Computed values

We ran PBEsol on ZnHg2SSe2 [Cmc21] and found that its bulk modulus is 58 GPa.
We ran PBEsol on the (010) surface of FeCoPt2 [Cm] (5.4 Å film) and found that its mean distance to the nearest neighbour is 2.428 Å, its distance between the film's outermost nuclei is 3.843 Å and its shortest distance between two atoms is 2.373 Å.
We ran r²SCAN on the (110) surface of Pb6S5Te [P2/m] (7.3 Å film) and found that its calculated band gap is 1.33 eV.
When the (110) surface plane of NiYLa2 [P4mm, #99] (d_slab = 7.4 Å) is calculated with r²SCAN+rVV10, the density of states within about 0.2 eV of the Fermi level is 1.282 states/eV per atom.